Computed values

Formula & System & Method & Remark & X-ray absorption cross section at the single peak of the oxygen K edge [Mb] \\
\hline
a-InGaZnO$_4$ (low density, 5.24 g/cc) & O atom (of a hydroxyl; neighbours Ga at 1.84 Å (which has 4 O), Zn at 2.00 Å (4 O); H at 0.982 Å; 0.98 Å from the defect) at interstitial H (charge +1; as a hydroxyl; nearest metals Ga at 2.3 Å, Zn at 2.6 Å, Zn at 2.8 Å, Ga at 3.3 Å and In at 3.5 Å), spectrum broadened by 1 eV, photon energies calibrated using the experimental ZnO peak & r2SCAN with half a core hole & not checked against measurements; a learned potential made the glass & 1.34 \\